DFT results

Within r2SCAN+rVV10 with HSE06 band edges, a sulfur-on-cadmium antisite in Cd3S2Te in Fdd2, #43 (crystallographic site 16b, atomic coordinates (0.02, 0.08, 0.51)) (remark: further charges may be stable) is found to have a ZPL for capture of a valence-band hole (initial charge state -1) of 1.21 eV, a relaxation energy for hole capture in charge state -1 of 0.65 eV, a mean phonon energy ħω for hole capture at q = -1 of 11 meV, a lower bound on the Huang–Rhys factor S for hole capture in charge state -1 of 59.0, a crossing-point barrier for nonradiative multiphonon hole capture by the center in charge state -1 of 0.12 eV and a PL peak position for radiative hole capture by the -1 charge state of 0.56 eV.

Within HSE06, the (001) surface of C8H18Cu3N12O6S2 in P-1 (ending in H over H, H, C and N, from the bulk band edges) is found to have an electron affinity χ of 3.21 eV.

Within r2SCAN with HSE06 band edges, fluorine at the oxygen position in Ca2Pt3O8 (calcium platinum oxide) in R-3m, #166 (Wyck. 18h, x/a = 0.15, y/b = 0.85, z/c = 0.24) is found to have a no. of unpaired e⁻ (charge +1) of 0.00, a no. of unpaired e⁻ (charge 0) of 1 and a no. of unpaired e⁻ (charge -1) of 0.00.

A tellurium self-interstitial in Zn3BeTe4 (zinc beryllium telluride) in I-42m, #121 (at the allowed chemical potentials that minimize its formation energy) was studied in r2SCAN+rVV10 with HSE06 band edges (remark: further charges may be stable), where its formation energy (charge +2, Fermi level at VBM) equals 2.75 eV, its formation energy (charge +1, Fermi level at VBM) equals 2.49 eV, its formation energy (charge 0, Fermi level at VBM) equals 2.85 eV, its formation energy (charge -1, Fermi level at VBM) equals 5.19 eV and its formation energy (charge -2, Fermi level at VBM) equals 7.46 eV.

The (11-20) face of ZnS (zinc sulfide) in P3m1, #156 (ZnS-terminated, with ZnS beneath, from the bulk band edges) was studied in HSE06, where its VBM depth below vacuum equals 6.76 eV. Experiment gives ZnS (phase not stated) an ionisation energy of 7.5 eV.

A random solid solution of Ir0.492Pd0.508 in Fm-3m, #225 was studied in r2SCAN, where its ΔE_mix equals 116.5 meV per atom, its ΔH_mix/[x(1 − x)] equals 0.466 eV per shared site, its net spin magnetic moment per atom equals 0.00 μ_B/atom, its ρ_calc equals 17.02 g/cm³ and its excess volume relative to Vegard's law equals -0.6 %.

Within r2SCAN with HSE06 band edges, titanium at the vanadium position in O8P2RbV in P21/c, #14 (at the allowed chemical potentials that minimize its formation energy) is found to have a formation energy for E_F in the middle of the band gap of 2.02 eV.

The (101) face of MgZrN2 (magnesium zirconium nitride) in I41/amd, #141 (MgN-terminated, with ZrN beneath) was studied in r2SCAN, where its specific surface energy equals 1.64 J/m².